DFT results

## monoclinic Y₂O₂(O₂) (C2/m, monoclinic)
DD-r²SCANH with spin-orbit coupling results
calculated energy gap: 6.92 eV

## orthorhombic Ba₇ZrN₆ (barium zirconium nitride) (Pbcn, orthorhombic)
r2SCAN results
calculated energy gap: 1.60 eV

## Sr2ThO4 (Pbam)
HSE06 results
calculated energy gap: 4.90 eV

## orthorhombic RaTeO₄ (Pbcn, orthorhombic)
G0W0 with spin-orbit coupling results
calculated energy gap: 4.89 eV

## triclinic MnCr₂O₈ (manganese chromium oxide) (P1̄, triclinic)
r²SCAN+U results
calculated energy gap: 1.73 eV

## Ta3N5 (Cmcm)
DD-r²SCANH with spin-orbit coupling results
calculated energy gap: 2.27 eV

## triclinic HgC₄F₆ (P1̄, triclinic)
HSE06 results
calculated energy gap: 4.97 eV

## Al7BN8 (Cm)
HSE06 results
calculated energy gap: 5.08 eV

## hexagonal LaAuO₂ (lanthanum gold oxide) (P6₃/mmc, hexagonal)
HSE06 results
calculated energy gap: 3.79 eV

## tetragonal GdSnTe (gadolinium tin telluride) (P4/nmm, tetragonal)
r2SCAN results
calculated energy gap: 0.00 eV

## 2H-WTe₂
HSE06 results
calculated energy gap: 1.15 eV
expt.: WTe2 (1T'): band gap 0.06 eV (monolayer, film, epitaxial, approximate, spin-orbit gap, STS and ARPES)

## triclinic Y₄Al₄O₁₁ (yttrium aluminum oxide) (P1, triclinic)
DD-RSH-CAM with spin-orbit coupling results
calculated energy gap: 3.43 eV

## MgB4 (Pnma)
r²SCAN+rVV10 results
calculated energy gap: 0.44 eV

## monoclinic CdC₆O₂N₁₀H₈ (P2₁/c, monoclinic)
r²SCAN+rVV10 results
calculated energy gap: 4.99 eV

## tetragonal Al₂SiTe (I4̄2d, tetragonal)
HSE06+D3 results
calculated energy gap: 1.51 eV

## rhombohedral Rb₂BaOsO₆ (rubidium barium osmium oxide) (R3̄, rhombohedral)
r2SCAN results
calculated energy gap: 1.34 eV

## trigonal BaGeTeO₆ (P312, trigonal)
HSE06 results
calculated energy gap: 5.07 eV

## cubic MgPo (F4̄3m, cubic)
r²SCAN+rVV10 results
calculated energy gap: 1.74 eV

## hexagonal Mg₅(PO₄)₃F (P6₃/m, hexagonal)
HSE06 results
calculated energy gap: 7.24 eV

## Cu2ZnSiSe4 (Pmn21)
DD-RSH-CAM with spin-orbit coupling results
calculated energy gap: 2.20 eV
expt.: band gap 2.2 eV (orthorhombic, wurtzite-derived)

## Nb2Ni3Se8 (Pbam)
HSE06 results
calculated energy gap: 0.64 eV

## orthorhombic CuMg₂InS₄ (copper magnesium indium sulfide) (Pmn2₁, orthorhombic)
DD-r²SCANH with spin-orbit coupling results
calculated energy gap: 2.92 eV

## Ge5Te6 (Pm)
HSE06+D3 results
calculated energy gap: 0.00 eV

## monoclinic C₆Te₂F₁₂ (P2₁/c, monoclinic)
an optimally tuned hybrid with spin-orbit coupling results
calculated energy gap: 5.18 eV

## Ba2Cu3VS6 (C2/c)
HSE06 results
calculated energy gap: 1.54 eV

## Pr3O4I (Cmcm)
HSE06 results
remark: 4f levels left out
calculated energy gap: 5.33 eV

## tetragonal Zn₂SiTe₄ (I4̄, tetragonal)
vdW-DF3-opt2 results
calculated energy gap: 0.80 eV

## monoclinic Ag₅ScF₈ (silver scandium fluoride) (C2, monoclinic)
HSE06 results
calculated energy gap: 2.80 eV

## cubic Lu₂O₃ (lutetium oxide) (Ia3̄, cubic)
HSE06 results
calculated energy gap: 5.36 eV
expt.: band gap 5.8 eV (cubic)

## trigonal TbCuTe₂ (terbium copper telluride) (P3m1, trigonal)
r²SCANh results
remark: 4f levels left out
calculated energy gap: 1.25 eV

## Mn4O7 (P-1)
HSE06 results
calculated energy gap: 2.35 eV

## triclinic Ga₂SiO₅ (P1̄, triclinic)
r2SCAN results
calculated energy gap: 4.46 eV